shorted metal-insulator-metal capacitor with TiN(001) electrodes and a wurtzite Al0.67Sc0.33N(0001) dielectric, 8 cation layers thick, ordered alloy with minority cations in zigzag chains, rock-salt TiN strained to match the film, abrupt interfaces, single domain by LDA on r2SCAN+rVV10 geometries (remark: not checked against measurements; the electrode is strained by up to 5.6%; a band edge is near the Fermi level in r2SCAN+rVV10, so carriers may spill into the film) → electric field in the film perpendicular to the interfaces (positive in the polarisation direction) -5.5 MV/cm